Simulation summary

amorphous In-Ga-Zn-O (In:Ga:Zn = 1:3:2), O atom (bonded to 2 In and 1 Ga; 2.20 Å from the defect) at interstitial H (charge -1; as a hydroxyl; nearest metals Ga at 2.4 Å, Zn at 2.7 Å, Ga at 2.9 Å, In at 3.1 Å and In at 3.2 Å) by HSE06 on r²SCAN geometries (remark: such values missed their lab check; a learned potential made the glass; metals trap two of the electrons, and in HSE06 such forms are almost never as stable as charge +1; includes a lasting rearrangement of the glass) -> quadrupole coupling C_Q of ¹⁷O 5.81 MHz
amorphous In-Ga-Zn-O (In:Ga:Zn = 10:1:1), O atom (bonded to 2 In, 1 Ga and 1 Zn; 3.99 Å from the defect) at interstitial H (charge -1; as a hydroxyl; nearest metals In at 2.6 Å, In at 2.7 Å, In at 2.7 Å, In at 2.8 Å and In at 2.9 Å) by LAK on r²SCAN geometries (remark: such values missed their lab check; a learned potential made the glass; it may ionize in a larger cell; metals trap two of the electrons, and in HSE06 such forms are almost never as stable as charge +1) -> quadrupole coupling C_Q of ¹⁷O 3.48 MHz
low-density a-InGaZnO4 (ρ = 5.53 g/cm³), O atom (bonded to 3 In and 1 Zn; 3.99 Å from the defect) at an O vacancy holding one H (charge +1; as H on metal; the missing O was bonded to 3 Ga and 1 Zn; nearest metals Ga at 2.1 Å, Zn at 2.2 Å, Ga at 2.4 Å, Ga at 2.5 Å and Ga at 3.1 Å) by HSE06 on r²SCAN geometries (remark: such values missed their lab check; a learned potential made the glass; the structure isn't a minimum in HSE06) -> quadrupole coupling C_Q of ¹⁷O -2.86 MHz
amorphous-phase Ga2O3, O atom (bonded to 3 Ga; 3.01 Å from the defect) (the higher in coupling of 2 such) at an O vacancy holding two H (charge 0; as two H on metals; the missing O was bonded to 3 Ga; nearest metals Ga at 1.8 Å, Ga at 1.8 Å, Ga at 2.5 Å, Ga at 3.1 Å and Ga at 3.5 Å) by LAK on r²SCAN geometries (remark: such values missed their lab check; a learned potential made the glass) -> quadrupole coupling C_Q of ¹⁷O 5.91 MHz
amorphous In-Ga-Zn oxide (In:Ga:Zn = 1:1:4), O atom (bonded to 1 In, 1 Ga and 2 Zn; 2.67 Å from the defect) at interstitial H (charge +1; as a hydroxyl; nearest metals Zn at 2.4 Å, Ga at 2.5 Å, Zn at 2.7 Å, Zn at 2.7 Å and Zn at 2.7 Å) by DFT (r2SCAN) (remark: such values missed their lab check; a learned potential made the glass; includes a lasting rearrangement of the glass) -> quadrupole coupling C_Q of ¹⁷O 3.49 MHz, field-gradient asymmetry η 0.07
amorphous In-Ga-Zn-O (In:Ga:Zn = 4:1:1), O atom (bonded to 3 In; to 3 In and 1 Ga without the defect; 2.87 Å from the defect) at an O vacancy holding one H (charge -1; as H on metal; the missing O was bonded to 1 In and 2 Ga; nearest metals Zn at 1.7 Å, In at 1.8 Å, In at 2.3 Å, In at 2.4 Å and Ga at 3.5 Å) by LAK on r²SCAN geometries (remark: such values missed their lab check; a learned potential made the glass; metals trap two of the electrons, and in HSE06 such forms are almost never as stable as charge +1; the sign means little, as η is near 1) -> quadrupole coupling C_Q of ¹⁷O 2.83 MHz
amorphous In-Ga-Zn-O (In:Ga:Zn = 1:2:1), O atom (bonded to 2 In and 2 Ga; 3.11 Å from the defect) at interstitial H (charge -1; as a hydroxyl; nearest metals Ga at 2.5 Å, Ga at 2.6 Å, Ga at 2.6 Å, Ga at 2.6 Å and In at 2.6 Å) by DFT (r2SCAN) (remark: such values missed their lab check; a learned potential made the glass; metals trap two of the electrons, and in HSE06 such forms are almost never as stable as charge +1) -> quadrupole coupling C_Q of ¹⁷O 1.75 MHz, field-gradient asymmetry η 0.34
amorphous In-Ga-Zn-O (In:Ga:Zn = 1:3:6), O atom (bonded to 1 Ga and 2 Zn; 2.56 Å from the defect) at interstitial H (charge +1; as a hydroxyl; nearest metals Ga at 2.4 Å, Zn at 2.4 Å, Zn at 2.6 Å, Ga at 3.2 Å and Zn at 3.4 Å) by DFT (r2SCAN) (remark: such values missed their lab check; a learned potential made the glass) -> quadrupole coupling C_Q of ¹⁷O 5.41 MHz, field-gradient asymmetry η 0.78
amorphous In-Zn oxide (In:Zn = 1:1), O atom (bonded to 2 In and 1 Zn; 3.44 Å from the defect) at interstitial H (charge +1; as a hydroxyl; nearest metals In at 2.6 Å, In at 2.6 Å, In at 2.7 Å, In at 2.8 Å and In at 2.8 Å) by LAK on r²SCAN geometries (remark: such values missed their lab check; a learned potential made the glass; includes a lasting rearrangement of the glass) -> quadrupole coupling C_Q of ¹⁷O 4.90 MHz
amorphous In-Ga-Zn-O (In:Ga:Zn = 5:1:3), O atom (bonded to 2 In and 2 Zn; 3.30 Å from the defect) at an O vacancy (charge +2; the missing O was bonded to 2 In and 1 Zn; nearest metals Zn at 2.2 Å, In at 2.3 Å, In at 2.7 Å, Zn at 3.2 Å and In at 3.3 Å) by HSE06 on r²SCAN geometries (remark: such values missed their lab check; a learned potential made the glass) -> quadrupole coupling C_Q of ¹⁷O 5.54 MHz
amorphous indium-gallium oxide (1:1 In:Ga), O atom (bonded to 2 In and 1 Ga; to 3 In and 1 Ga without the defect; 3.92 Å from the defect) at an O vacancy (charge +2; the missing O was bonded to 4 In; nearest metals In at 2.1 Å, In at 2.2 Å, In at 2.5 Å, In at 2.7 Å and Ga at 3.7 Å) by LAK on r²SCAN geometries (remark: such values missed their lab check; a learned potential made the glass) -> quadrupole coupling C_Q of ¹⁷O 3.52 MHz
amorphous In-Ga-Zn-O (In:Ga:Zn = 4:2:3), O atom (bonded to 3 In at 2.06 to 2.25 Å), pristine, quenched model 6 by r²SCAN with semicore states (remark: such values missed their lab check; a learned potential made the glass) -> quadrupole coupling C_Q of ¹⁷O -4.38 MHz
amorphous In-Ga-Zn-O (In:Ga:Zn = 3:1:2), O atom (bonded to 3 In and 1 Zn at 2.02 to 2.26 Å) (the highest in coupling of 3 such), pristine, quenched model 4 by DFT (r2SCAN) (remark: such values missed their lab check; a learned potential made the glass) -> quadrupole coupling C_Q of ¹⁷O 3.79 MHz, field-gradient asymmetry η 0.16
amorphous In-Ga oxide (In:Ga = 3:1), O atom (bonded to 2 In and 1 Ga; to 3 In and 1 Ga without the defect; 2.38 Å from the defect) at interstitial H (charge -1; as a hydroxyl; nearest metals Ga at 2.4 Å, Ga at 2.5 Å, In at 2.7 Å, Ga at 2.8 Å and In at 3.0 Å) by HSE06 on r²SCAN geometries (remark: such values missed their lab check; a learned potential made the glass; it may ionize in a larger cell; metals trap two of the electrons, and in HSE06 such forms are almost never as stable as charge +1; includes a lasting rearrangement of the glass; the sign means little, as η is near 1) -> quadrupole coupling C_Q of ¹⁷O 3.10 MHz
amorphous In-Ga-Zn-O (In:Ga:Zn = 2:2:1), O atom (bonded to 2 In and 1 Ga; 3.41 Å from the defect) at interstitial H (charge -1; as a hydroxyl; nearest metals Ga at 2.4 Å, Zn at 2.4 Å, Ga at 2.6 Å, In at 2.8 Å and Zn at 2.9 Å) by DFT (r2SCAN) (remark: such values missed their lab check; a learned potential made the glass; it may ionize in a larger cell; metals trap two of the electrons, and in HSE06 such forms are almost never as stable as charge +1) -> quadrupole coupling C_Q of ¹⁷O 5.34 MHz, field-gradient asymmetry η 0.24
amorphous indium-zinc oxide (1:5 In:Zn), O atom (bonded to 1 In and 3 Zn; 2.83 Å from the defect) at an O vacancy (charge +2; the missing O was bonded to 4 Zn; nearest metals Zn at 1.7 Å, Zn at 2.1 Å, Zn at 2.9 Å, Zn at 2.9 Å and Zn at 3.0 Å) by HSE06 on r²SCAN geometries (remark: such values missed their lab check; a learned potential made the glass) -> quadrupole coupling C_Q of ¹⁷O 4.14 MHz